Computed values

Formula, Symmetry, Theory, Formation energy [eV/atom]
Ag2Bi2O2SSe, "P4mm, #99", r2SCAN+D3(BJ), -0.75